Simulation summary

formula & case & functional & remark & result \\
\hline
Hf(MeCp)2Me(OMe) adsorbed on amorphous SiO2 with 4.1 Si-CH3 per nm² & coverage 0.69 per nm², intact & ωB97M-V//r2SCAN+rVV10 & not checked against measurements; one small patch, and a learned potential made the glass & adsorption energy (negative if bound) -0.83 eV \\
O2 adsorbed on Ge(100)-(2×1), with one OH and one H on each dimer, and every OH on the same side of the row & coverage 0.78 per nm², intact & ωB97M-V//r2SCAN+rVV10 & not checked against measurements; at best metastable, as a reacted form is lower in r2SCAN+rVV10; a bond of the surface opens & adsorption energy (negative if bound) -0.64 eV \\
adsorbed O₃ on amorphous HfO₂ at an OH coverage of 6.7 groups per nm² & adsorbed as the whole molecule, 0.84 per square nanometre & r2SCAN+rVV10 & not checked against measurements; the gap nearly closes, so it's sensitive to the cell and method; one small patch, and a learned potential made the glass & adsorption energy (negative if bound) -0.91 eV \\
CO₂ on fluorinated alpha-Al₂O₃(0001) with 15.3 bridge-bonded F per nm² & adsorbed as the whole molecule, 0.73 per square nanometre & r2SCAN+rVV10 & not checked against measurements & adsorption energy (negative if bound) -0.18 eV \\
SiH3N(CH3)2 adsorbed on Si-terminated ZrSi2(021) (axes c < a < b) & - & r2SCAN+rVV10//rev-vdW-DF2 & the same calculation in rev-vdW-DF2 missed its lab check & adsorption energy E_ads (negative = bound) -1.22 eV; E_form using CH₄, NH₃, SiH₄ and H₂ gases as references 0.63 eV \\
tBuNH2 adsorbed on Si(100)-(2×1), with one Cl on each dimer atom & adsorbed as the whole molecule, 0.85 per square nanometre & rev-vdW-DF2//r2SCAN+rVV10 & not checked against measurements; at best metastable, as a reacted form is lower in r2SCAN+rVV10 & adsorption energy (negative if bound) -0.26 eV \\
Si₂Cl₆ on fluorinated monoclinic ZrO₂(-111) with 18.0 F/nm² & adsorbed as the whole molecule, 0.75 per square nanometre & r2SCAN+rVV10 & not checked against measurements; the surface is metastable, as it has a lower form & adsorption energy (negative if bound) -0.54 eV \\
CH₃Cl(ads) on NiAl(110) with Al/Ni termination & - & r2SCAN+rVV10//rev-vdW-DF2 & the same calculation in rev-vdW-DF2 missed its lab check & adsorption energy E_ads (negative = bound) -0.36 eV; formation energy (gas-phase references: CH₄, HCl, H₂) 0.59 eV \\
Ru(acac)2(CO)2 adsorbed on Ru(0001) precovered with 1.9 acac per nm² & 1.59 nm² cell, acac: acetylacetonate & optB88-vdW//rev-vdW-DF2 & the same calculation in rev-vdW-DF2 missed its lab check on clean surfaces & adsorption energy E_ads (negative = bound) -2.37 eV; weakening of adsorption relative to the clean surface (positive if weaker) 0.39 eV \\
surface-bound cyclo-CH₂CH₂CH₂CHCH on Si-terminated, (210)-oriented HfSi (unit cell with b < c < a) & - & RPBE//rev-vdW-DF2 & the same calculation in rev-vdW-DF2 missed its lab check & adsorption energy E_ads (negative = bound) -0.04 eV; formation energy relative to CH₄(g) and H₂(g) 5.33 eV \\
Ni-terminated δ-Ni₂Si(100) (axes b < a < c) with adsorbed cyclo[CH(SiH₃)CHCHCHCH] & - & r2SCAN+rVV10//rev-vdW-DF2 & the same calculation in rev-vdW-DF2 missed its lab check & adsorption energy E_ads (negative = bound) -3.48 eV; formation energy (gas-phase references: SiH₄, CH₄, H₂) 3.28 eV \\
HI adsorbate on a tetragonal MoSi₂(112) slab with Si termination and a pre-existing O adlayer of 14.5 atoms nm⁻² & surface cell area 1.24 nm² & optB88-vdW//rev-vdW-DF2 & the same calculation in rev-vdW-DF2 missed its lab check on clean surfaces; the surface itself rearranges; the layer has a lower arrangement that the search missed; may include a further rebuilding of the surface & adsorption energy E_ads (negative = bound) -0.83 eV \\
CH₄(ads) on clean Cu(100) & adsorbed as the whole molecule, 0.99 per square nanometre & vdW-DF2 & the same calculation in r2SCAN+rVV10 missed its lab check & adsorption energy (negative if bound) -0.12 eV \\
SiHF3 adsorbed on Si-terminated NbSi2(10-12) & - & r2SCAN+rVV10//rev-vdW-DF2 & the same calculation in rev-vdW-DF2 missed its lab check; some starts fell apart, so it may be short-lived & adsorption energy E_ads (negative = bound) -0.26 eV; formation energy (gas-phase references: HF, SiH₄, H₂) -4.41 eV \\
adsorbed H₂O on Ir(211) & - & rev-vdW-DF2 & this method missed its lab check & adsorption energy E_ads (negative = bound) -0.72 eV \\
adsorbed SiF₄ on rutile TiO₂(110) after chlorination to 2.6 terminal plus 2.6 bridging Cl per nm² & adsorbed as the whole molecule, 0.87 per square nanometre & RPBE-D3//r2SCAN+rVV10 & not checked against measurements; depends on the slab's thickness; at best metastable, as a reacted form is lower in r2SCAN+rVV10 & adsorption energy (negative if bound) -0.39 eV \\